With r²SCAN on HSE06 geometries, we obtain for a nickel interstitial defect (Ni_{i}) in α-alumina (R-3c, No. 167) (charge -1, spin 1/2, about C1 symmetry, nucleus: Al with 6 O at 1.91 to 2.01 Å and 1 Ni at 2.22 Å, 2.22 Å from the atom with the most spin) (remark: this charge is never the stable one) a quadrupole coupling eQVzz/h of ²⁷Al of -7.15 MHz and a net spin on the atom (in its Voronoi cell) of 0.056 electrons.
Calculations on an m-HfO2 (-111) slab in vacuum (P21/c, 5 cation layers) (1 HF adsorbed on each surface per 44 Å² cell) with one-shot HSE06 on r²SCAN+rVV10 orbitals and geometries (remark: not checked against measurements; sensitive to the arrangement of H) yield a change in ionisation energy from the bare film (from the bulk band edge, mean of both faces) of -0.40 eV.
Calculations on polar orthorhombic (Pca21) Hf0.25Zr0.75O2 with Ti on 3.12% of the cation sites (stress-free, one quasi-random Zr24Hf7TiO64 cell) with r²SCAN+rVV10 yield a volume per cation site of 33.57 Å³ and a mean polar displacement of the anions from their fluorite sites of 0.284 Å.
With PBEsol ΔSCF on r²SCAN+rVV10 geometries, we obtain for a Cl atom (in Cl4Ta; bonded to Ta, and to Zn of the surface) of reacted TaCl5 (split into Cl4Ta (on O and Zn) and Cl (on Zn)) on hydroxylated wurtzite ZnO(0001), with 5.6 bridging OH per nm² (coverage 0.92 per nm²) (remark: not checked against measurements; the slab has an unscreened polarization field; other products may be lower) a core-level Cl 2p3/2 binding-energy shift (relative to Cl bonded to Ta in gaseous TaCl5, a mean over 5 such atoms) of -4.14 eV.
With r²SCAN+rVV10, we obtain for layered hexagonal (held flat) AlN with As on 8.33% of the anion sites (stress-free, Al48N44As4 cell) an effective coordination number of Al of 4.4, a mean bond length of Al of 1.964 Å, an effective coordination number of N of 4.7, a mean bond length of N of 1.961 Å, an effective coordination number of As of 4.7 and a mean bond length of As of 2.367 Å.
With r²SCAN on HSE06 geometries, we obtain for substitutional silver on the silicon site (Ag_{Si}) in zinc-blende silicon carbide (3C polytype, charge +1, spin 1, about C3v symmetry, nucleus: Si with 4 C at 1.88 to 1.89 Å, 1.88 Å from the atom with the most spin, mean of 3 alike) (remark: the isotropic part lacks core polarization) an isotropic ²⁹Si hyperfine coupling a of 9.10 MHz and an axial ²⁹Si hyperfine coupling b (A∥ = a + 2b) of 0.21 MHz.
With r²SCAN ΔSCF on HSE06 geometries, we obtain for an O atom (bonded to 2 Si at 1.59 to 1.66 Å with an angle of 132°; 3.4 Å from the defect's centre; 1.3 Å into the amorphous SiO2 from the interface) at a Ge dangling bond (backed by three Si) (charge -1; 0.4 Å into the Si0.75Ge0.25 from the interface) in a stack of SiO2 on fully relaxed (001) Si0.75Ge0.25 (remark: atoms' shifts narrowly missed their lab check; one small model of the interface; the alloy is an ordered stand-in) a core-level O 1s binding-energy shift (relative to the same atom without the defect) of -0.75 eV.
Calculations on CH2CHCHC* → CHCHCHC* + H* on Rh(100) with RPBE//rev-vdW-DF2 (remark: not checked against measurements) yield a reaction energy (each species adsorbed separately) of -0.10 eV.
With dielectric-dependent r²SCAN hybrid on r²SCAN geometries, we obtain for tin on the gallium sublattice at the Ga-core Lomer dislocation in cubic gallium arsenide (F-43m, No. 216) (Burgers vector 1/2⟨110⟩, line along ⟨110⟩, glide plane (001), core structure: 5/7 ring, one defect per 16.0 Å of line) (remark: the same calculation in r2SCAN missed its lab check in Si; includes the potential of a charged line, which depends on the cell; the crystal between the cell's cores is strongly sheared) a binding energy to the dislocation (positive if they attract, charge +1) of 0.83 eV.
Calculations on the gas-phase ion-pair formation e⁻ + Mg(NH2)(NHtBu) → Mg(NHtBu)⁺ (rearranged) + NH2⁻ + e⁻ with PBE0-D3(BJ)//ωB97X-D3(BJ) (remark: not checked against measurements) yield a thermochemical threshold energy at 0 K of 9.53 eV.
Calculations on a shorted capacitor of polar (Pca21) Hf0.5Zr0.5O2 (001) between Ti-ended TiN(111) electrodes (8 cation planes thick, ordered alloy, rock-salt TiN strained to fit the film, single domain, polarization counted from cubic fluorite, with Si in place of all the outermost cations at its top interface, at the bottom electrode) with RPBE on r²SCAN+rVV10 geometries (remark: the same calculation in r2SCAN+rVV10 missed its lab check; an interface reacted; includes any change in the interface's bonding) yield a change in the electron barrier on polarization switching (pointing away from the electrode minus toward it) of 0.48 eV.
Calculations on an O atom (in a molecule with no bond to the surface; bonded to C and Hf; O-C 1.42 Å, O-Hf 1.91 Å) of intact adsorbed Hf(OtBu)4 on β-Si3N4 (0001) facet functionalized with NH2 at 6.0/nm² and NH at 6.0/nm² (surface concentration Γ = 0.67 nm⁻²) with HSE06 ΔSCF on r²SCAN+rVV10 geometries (remark: its lab check passed, but had no case like this) yield a core-level O 1s binding energy (from the vacuum level of the adsorbate-free surface, calibrated to one measured line) of 536.10 eV.
With r²SCAN with a full core hole, we obtain for a hydroxyl's O at interstitial H (charge +1) in amorphous In-Ga oxide (In:Ga = 1:2) (remark: such values missed their lab check; a learned potential made the glass; some sites aren't minima in HSE06; some sites include a lasting rearrangement of the glass) a shift of the centroid of the O K-edge absorption (relative to the same atom without the defect, mean over 32 sites) of 0.97 eV, a shift of the centroid of the O K-edge absorption (relative to the same atom without the defect, lowest of 32 sites) of 0.56 eV, a shift of the centroid of the O K-edge absorption (relative to the same atom without the defect, highest of 32 sites) of 1.43 eV, a scatter (1σ) of the shift of the centroid of the O K-edge absorption (over 32 sites) of 0.23 eV, a shift of the centroid of the O K-edge absorption (relative to the same atom without the defect, mean over the 7 sites where it's bonded to 2 Ga) of 0.96 eV and a shift of the centroid of the O K-edge absorption (relative to the same atom without the defect, mean over the 7 sites where it's bonded to 2 In and 1 Ga) of 0.97 eV.
With PBE0-D3(BJ)/SMD//B3LYP-D4 with no outer waters, we obtain for the aqueous conversion of [La(C6H4O2)(OH)(H2O)4] (distorted pentagonal bipyramidal, singlet, ligand bound by 2 phenolic O) to [La(C6H4O2)(OH)(H2O)3] (trigonal prismatic, singlet, ligand bound by 2 phenolic O) (balanced by liquid water; ligand, in any protonation state: catecholate) (remark: not checked against measurements) a standard Gibbs energy change at 25 °C of -12.5 kJ/mol.
With r²SCAN-D4//ωB97X-D3(BJ), we obtain for the gas-phase protolysis Mo((CH3)3CN)2Cl2 + N2H4 → Mo((CH3)3CN)2(NH2NH)Cl + HCl (remark: the same calculation in ωB97M-V missed its lab check on activation energies) a transition-state enthalpy at 298 K (relative to the separated reactants, singlet path, step 1 of 2) of -7.7 kJ/mol.
Calculations on the vacancy–gallium complex (V_{In}–Ga_{In}) in cubic indium oxide (on In bonded to 6 O at 2.19 Å on average and In bonded to 6 O at 2.19 Å on average, magnetization 1 μB per cell at charge 0 and 0 μB per cell at charge -1) with r²SCAN + one-dimensional multiphonon theory with HSE06 coupling (remark: a lower electronic state was found; the host also self-traps holes; from an extrapolated curve; other routes probably dominate; near or past the s-wave limit, so it only shows fast capture; such values missed their lab check badly, and real capture can be far faster) yield a direct multiphonon capture cross-section at 300 K (hole capture at charge -1) of 2.3e-14 cm².
With CCSD(T)//ωB97X-D3(BJ), we obtain for the gas-phase dissociative ionization e⁻ + SiF3(OSiMe3) → SiF3 + OSiMe3⁺ (rearranged) + 2 e⁻ (remark: not checked against measurements) a thermochemical threshold energy at 0 K of 12.39 eV.
With harmonic transition-state theory on rev-vdW-DF2, we obtain for *CH3CH(CH3)OH → *CH3C(CH3)OH + *H on Ir(111) predosed with chlorine to 7.8 atoms nm⁻² (surface cell area 1.03 nm²) (remark: this method missed its lab check on clean surfaces' barriers; the barrier may be too high, as the path starts above the reactants' lowest state; the search may have missed a lower arrangement of the layer; the barrier may be too low, as DFT didn't follow the whole path; any barrier to entering the layer is left out; may be too fast, as any rise to the separated fragments isn't counted) a log10 of the reaction probability per collision from the gas (300 °C, if the layer doesn't block it) of -5.7.
Calculations on the ligand transfer Cl* + Zn(C2H5)2 → C2H5* + ZnCl(C2H5), which hands C2H5 to a top Ga atom (originally bonded to 3 N and 2 Cl) on GaN(0001), with three Cl for every four top Ga atoms (1.05 nm² cell) with r²SCAN+rVV10 (remark: the polar slab has an unscreened field) yield a zero-point correction to the activation barrier (from the start of the path) of 0.01 eV, a zero-point correction to the transition-state energy (relative to the separated reactants) of 0.02 eV and a zero-point correction to the adsorption energy before reaction of 0.1 eV.
With r²SCAN+rVV10, we obtain for Cl on N's site beside a vacancy of N in free-standing monolayer h-BN (remark: the conduction band edge is a weakly bound state; such values missed their lab check) a transition level below conduction band (+2/+1) of 7.04 eV, a transition level below conduction band (+1/0) of 4.41 eV and a transition level below conduction band (0/-1) of 2.04 eV.
Calculations on substitutional bismuth on the tantalum site (Bi_{Ta}) in trigonal tantalum hemicarbide (P-3m1, No. 164) with PBEsol on r²SCAN geometries (remark: not checked against measurements) yield a solution energy (against bulk Bi and bulk Ta) of 5.02 eV.
With rev-vdW-DF2 with spin-orbit coupling, we obtain for ZrSSe(S-Zr-Se)/SnS2 in AbC BcA stacking, ZrSSe on top and its atoms listed from the bottom (stacking sequence read from the bottom up, capital letters denote anions, lattice-matched by strain) (remark: not checked against measurements) a valence band maximum relative to the vacuum above (at Γ) of -5.847 eV, a share of the valence band maximum on layer 1 from the bottom of 0.00 %, a share of the valence band maximum on layer 2 from the bottom of 100 %, a conduction band minimum relative to the vacuum above (at M) of -5.555 eV, a share of the conduction band minimum on layer 1 from the bottom of 55 % and a share of the conduction band minimum on layer 2 from the bottom of 45 %.
Calculations on the gas-phase ion-pair formation e⁻ + TiH(iPr)3 → Ti(iPr)3⁺ (rearranged) + H⁻ + e⁻ with PBE0-D3(BJ)//ωB97X-D3(BJ) (remark: not checked against measurements) yield a thermochemical threshold energy at 0 K of 7.28 eV.
Calculations on an O atom (bonded to 2 Ga and 1 Zn at 1.83 to 1.95 Å) in amorphous In-Ga-Zn oxide (In:Ga:Zn = 1:4:1) (defect-free, quenched sample 6) with LAK on r²SCAN geometries (remark: such values missed their lab check; a learned potential made the glass) yield a quadrupole coupling C_Q of ¹⁷O of 4.78 MHz.
With PBEsol on HSE06 geometries, we obtain for the lithium–carbon complex (Li_{i}–C_{Si}) in low quartz (silica) (charge 0, spin 1/2, about C1 symmetry, nucleus: Si with 4 O at 1.60 to 1.66 Å, 2.69 Å from the atom with the most spin) a net spin on the atom (in its Voronoi cell) of 0.004 electrons.
With r2SCAN, we obtain for SnO2 (P42/mnm) with a substitutional manganese concentration of 1.1×10²¹ cm⁻³ (4.17% of the tin positions) (non-SOC calculation, ordered array of neutral impurities, host at its undoped r2SCAN lattice constants) (remark: not checked against measurements) a mean energy of the lowest minority-spin Mn d level in the conduction band (above the valence band edge) of 2.78 eV, a bottom of the lowest minority-spin Mn d level in the conduction band (above the valence band edge) of 2.48 eV, a top of the lowest minority-spin Mn d level in the conduction band (above the valence band edge) of 2.98 eV, a filling of the lowest minority-spin Mn d level in the conduction band of 0.0 % and a share on Mn of the lowest minority-spin Mn d level in the conduction band of 85 %.
Calculations on the vacancy–silicon complex (V_{La}–Si_{La}) in hexagonal lanthanum oxide (P-3m1, No. 164) (charge -1, spin 1/2, about C1 symmetry, nucleus: La with 7 O at 2.26 to 2.93 Å, 2.51 Å from the atom with the most spin) with r²SCAN on HSE06 geometries (remark: this charge is never the stable one; the isotropic part lacks core polarization) yield an isotropic ¹³⁹La hyperfine coupling a of -15.8 MHz and an axial ¹³⁹La hyperfine coupling b (A∥ = a + 2b) of 2.41 MHz.
With HISS, we obtain for V_Si near the fully strained Si0.5Ge0.5/Si(001) heterointerface (d = 7.5 Å into Si from interface 1, 4 bonded Si neighbours) (remark: one site in one model; the same calculation in HSE06 missed its lab check) an effective correlation energy U (charge +1) of 0.27 eV, an effective correlation energy U (charge 0) of 0.42 eV and an effective correlation energy U (charge -1) of 0.32 eV.
Calculations on the decomposition step of surface-bound cyclic C(CO)CHCHCHCH to cyclic C(CO)CCHCHCH plus adsorbed H on Pt(111) with RPBE//rev-vdW-DF2 yield an activation barrier from the adsorbed reactant of 1.25 eV and an energy of the transition state relative to the gas-phase reactant of -0.15 eV.
With harmonic transition-state theory on RPBE//rev-vdW-DF2, we obtain for the surface reaction Mo(NH3)P(ads) → MoP(ads) + NH3(ads) on Mo/N-terminated β-Mo2N(001) a log10 of the forward rate constant in s⁻¹ (200 °C) of 2.5, a log10 of the forward rate constant in s⁻¹ (300 °C) of 4.2 and a log10 of the forward rate constant in s⁻¹ (400 °C) of 5.5.
Calculations on the reaction O-H* + Sn(OMe)4 → O-Sn(OMe)3* + MeOH (first ligand exchange) on rutile SnO2(110), hydroxylated with 4.7 terminal OH/nm² and 4.7 bridging OH/nm² (1.29 nm² surface cell) with r²SCAN+rVV10 (remark: other bonds change too; sensitive to the slab's thickness) yield a length of the new Sn-O bond in the product of 2.01 Å.
Calculations on SiH2I2* dissociation into SiH2I* and I* on Si-terminated NbSi2(10-12) with 16.3 preadsorbed F atoms per nm² (surface cell area 1.53 nm²) with rev-vdW-DF2 (remark: not checked against measurements; the surface itself rearranges; it may split as it lands; the layer rearranges into a higher form than its reference, and a lower one may exist; an adsorbed state may be short-lived; the layer has a lower arrangement that the search missed; may include a further rebuilding of the surface) yield a reaction energy (each species adsorbed separately) of 0.99 eV.